First-principles data

| formula | space group | case | method | density of states within about 0.2 eV of the Fermi level [states/eV per atom] |
|---|---|---|---|---|
| (010) TaW₃ surface | No. 65 | d_slab = 4.5 Å | DFT (PBEsol) | 1.174 |